| Crystal | Space group | Method | Magnetic moment [μB per atom] |
|---|---|---|---|
| tetragonal RuB₄ | P4₂/nmc, #137 | HSE06 | 0.00 |
| cubic ScNi₄In | F4̄3m, #216 | r2SCAN | 0.00 |
| rhombohedral Si₂O₃ | R3̄c, #167 | r2SCAN | 0.00 |
| tetragonal NaCu₃TiSe₄ | P4̄2₁m, #113 | HSE06 | 0.00 |
| monoclinic La₃BiO₃ | C2/c, #15 | r2SCAN | 0.00 |
| monoclinic HfW₂O₈ | C2/c, #15 | r²SCANh | 0.00 |
| rhombohedral BiInS₂ | R3̄m, #166 | r2SCAN | 0.00 |
| triclinic Cu₃Nb₂O₈ | P1̄, #2 | r²SCAN+U | 0.00 |
| tetragonal KMg₂Bi₂ | I4/mmm, #139 | r²SCAN+rVV10 | 0.00 |
| cubic SnS | P4̄3m, #215 | r²SCAN+rVV10 | 0.00 |
| monoclinic Sb₂Se₃ | P2₁/m, #11 | r²SCAN+rVV10 | 0.00 |
| monoclinic ordered Mg₀.₂₅Cd₀.₇₅SiP₂ | C2, #5 | HSEsol | 0.00 |